Within DFT (r2SCAN), Cd2Ge2PAs3 (C2) (remark: doubtful: it includes the strain energy of another functional's geometry) is found to have an energy of formation of -0.2 eV/atom.
A neutral H interstitial in HgCr2O4 (I41/amd) (28-atom cell) was studied in hybrid DFT (HSE06) (remark: doubtful), where its net spin moment of the cell equals 0.250 μB and its largest spin moment on one atom equals 2.944 μB.
Within DFT (r2SCAN), substitutional Pb on the W site (site 2 of 2) in titanium niobium tungsten nitride (Ti3Nb2W2N7) (P3m1) (doped with 25% lead) is found to have a density of states within about 0.4 eV of the Fermi level of 0.374 states/eV per atom.
Substitutional O on the N site (next to 4 Hf and 2 W) in hafnium tungsten nitride (HfW3N2) (P4mm) (sublattice concentration 1/8) was studied in DFT (r2SCAN), where its substitution energy equals -1.5 eV.